Calculated properties

Task: estimate the r2SCAN molecular dynamics result for the recoil ejection of H from the surface of Si(110) with an on-top H monolayer (one per top Si) plus an additional 0.8 HF per nm² (H atom 1.14 Å below the topmost atom, with 1 H-Si bond to the surface, recoil along the outward surface normal, 1.25 nm² cell, 0 K) (remark: not checked against measurements).
Answer: outward E_kin of H after escape (estimate for 4.007 eV recoil) 0.02 eV and outward E_kin of H after escape (estimate for 5.465 eV recoil) 1.65 eV